{"formula": "NaCl-type CsF (110) surface", "case": "terminated by a half layer of CsF, with CsF beneath", "xc": "r²SCAN", "surface formation energy [J/m²]": 0.23}